DFT results

r²SCAN gives Sr₂MgSb₂ (space group Cmc2₁, No. 36) a static dielectric constant of 14.3.